Simulation summary

[BLYP] ScAlN₂ in Pna2₁ (remark: doubtful: it includes the strain energy of another functional's geometry): energy of formation = -1.63 eV per atom
[SCAN] Ta₃Nb₃W₂ in Pmmm (remark: doubtful: it includes the strain energy of another functional's geometry): energy of formation = -0.01 eV per atom
[r2SCAN] Pt₈Ge₃Si₅ in Cm: energy of formation = -0.60 eV per atom
[PET-MAD-S 1.6 (machine-learned potential)] Rb₃Au₃Sb₂ in R-3m: energy of formation = -0.54 eV per atom
[vdW-DF2] CrI₃, 2D sheet (remark: doubtful: it includes the strain energy of another functional's geometry): energy of formation = -0.74 eV per atom
[r2SCAN] NaLi₃H₄ in Pm-3m: energy of formation = -0.37 eV per atom
[optB86b-vdW] 1T-TiSe₂ in P-3m1, 2D sheet, 1L (remark: doubtful: it includes the strain energy of another functional's geometry): energy of formation = -1.05 eV per atom
[r2SCAN] LiGe2N3 in Cmc21 (remark: doubtful): energy of formation = -0.45 eV per atom
[PET-OMAD-S (machine-learned potential)] B20 PtAl in P2₁3: energy of formation = -1.04 eV per atom [experiment: formation enthalpy -47.95 kcal/mol (298 K)]
[PBE+D3(BJ)] WMoS₂Te₂ in Pm: energy of formation = -0.46 eV per atom
[PET-OMat-S (machine-learned potential)] NiZnSn₈ in C222: energy of formation = -0.03 eV per atom
[MACE-MPA-0 (machine-learned potential)] SbBN2 in R3m: energy of formation = 0.32 eV per atom